First-principles data

| Compound | Space group | Case | Functional | Result |
|---|---|---|---|---|
| Au$_{2}$PtPd | P-6m2 | superlattice with a 1 + 1 repeat | PET-OMat-S (machine-learned potential) | elastic modulus C$_{44}$ 23.43 GPa |
| Hf$_{4}$CN | I-4m2 | - | MACE-MPA-0 (machine-learned potential) | elastic modulus C$_{44}$ 94.23 GPa; highest Γ-point phonon frequency of the simulation cell 518.9 cm^-1 |